At the PBE+D3(BJ) level, W$_{4}$S$_{3}$Se$_{5}$ in Cm (+1.5% equibiaxial strain in (100)) shows a computed VBM–CBM gap of 0.8 eV. At the HSE06@PBE level, TaNbO$_{5}$ in Pmc2$_{1}$ shows a computed VBM–CBM gap of 4.5 eV. According to DFT-PBEsol, an ultrathin sheet of SnS$_{2}$ (in-plane strain: +0.75%, biaxial) has a computed VBM–CBM gap of 1.5 eV. At the PBE0 level, Al$_{2}$PAs in R3m (+3.6% biaxial strain parallel to (0001), zero out-of-plane strain) shows a computed VBM–CBM gap of 2.8 eV. According to DFT-PBE, Si$_{4}$GeC$_{3}$ in P$\bar{4}$3m (uniaxial strain ε = +2% along [111]) has a computed VBM–CBM gap of 0.0 eV. At the DFT-PBEsol level, Au$_{2}$AgInSn$_{4}$ in P2/m (cell parameters taken from Au$_{2}$CuInSn$_{4}$) shows a computed VBM–CBM gap of 0.0 eV. At the HSE06@PBE level, ZrGeO4 in I41/a shows a computed VBM–CBM gap of 6.0 eV. According to DFT-PBE, InGaAl₂O₆ in R3 (+2.4% biaxial strain in the (0001) plane, other dimensions held) has a computed VBM–CBM gap of 2.6 eV. At the PBE0 level, Cd$_{2}$HgZnS$_{4}$ in Cm shows a computed VBM–CBM gap of 2.1 eV. At the GW (G0W0 from PBEsol) level, K$_{2}$AuAs in Cmcm shows a computed VBM–CBM gap of 1.5 eV. At the HSE06@PBE level, WMo$_{3}$S$_{3}$Se$_{5}$ in P3m1 shows a computed VBM–CBM gap of 0.8 eV. At the DFT-PBEsol level, K$_{2}$Si$_{2}$O$_{5}$ in I4$_{1}$/a (-1% equibiaxial strain in (110)) shows a computed VBM–CBM gap of 4.5 eV.